Computed values

Within DFT (r2SCAN), F in place of N in the TiN(111)/Hf0.5Zr0.5O2 (orthorhombic)/TiN(111) heterostructure with a surplus of 5.6 O per nm² (1.0 angstrom beneath interface no. 1 within the electrode, bonding partners 6 Ti, 6.3×10¹³ per square centimetre) (remark: one site in one model) is found to have a shortest interatomic distance from the F atom to a bonded neighbor, Ti of 2.19 Å and an atoms-in-molecules (AIM) net charge on the fluorine atom of -0.90 e.